Simulation summary

Formula & Space group & System & Functional & Remark & Activation energy for W-vacancy-mediated diffusion at equilibrium under W-rich conditions, referenced to the most stable site [eV] & Equilibrium activation energy for diffusion by the W vacancy mechanism, relative to its most stable site (C-rich limit) [eV] \\
\hline
ditungsten carbide & P$\bar{3}$1m, trigonal & lanthanum impurity atoms dissolved, chemical-potential range limited by precipitation of the pure elements or by vacancies forming spontaneously, without other compounds as competing phases & optB86b-vdW on r2SCAN geometries & the same calculation in r2SCAN missed its lab check & 3.69 & 3.61 \\